Simulation summary

SnAlCuSe₄ (P222, No. 16) by r2SCAN with spin-orbit coupling => Rashba parameter at the conduction band minimum (r2SCAN) 0.19 eV Å, fraction of the CBM spin texture along a single axis (r2SCAN) 50 %, overall single-axis fraction of the CBM spin texture (r2SCAN) 50 %, valley splitting energy at the top of the valence band with the r2SCAN meta-GGA 0.000 meV
Rb₃Sb₇ (R3m, No. 160) by r2SCAN with spin-orbit coupling => Rashba parameter at the conduction band minimum (r2SCAN) 0.16 eV Å, fraction of the CBM spin texture along a single axis (r2SCAN) 50 %, overall single-axis fraction of the CBM spin texture (r2SCAN) 50 %, valley splitting energy at the top of the valence band with the r2SCAN meta-GGA 0.000 meV
BiTeI (P3m1) by r2SCAN with spin-orbit coupling => Rashba parameter at the conduction band minimum (r2SCAN) 3.15 eV Å, fraction of the CBM spin texture along a single axis (r2SCAN) 50 %, overall single-axis fraction of the CBM spin texture (r2SCAN) 50 %, valley splitting energy at the top of the valence band with the r2SCAN meta-GGA 0.000 meV
BeMgTe₂ (Pna2₁, No. 33) by r2SCAN with spin-orbit coupling => Rashba parameter at the conduction band minimum (r2SCAN) 0.12 eV Å, fraction of the CBM spin texture along a single axis (r2SCAN) 100 %, overall single-axis fraction of the CBM spin texture (r2SCAN) 100 %, valley splitting energy at the top of the valence band with the r2SCAN meta-GGA 0.000 meV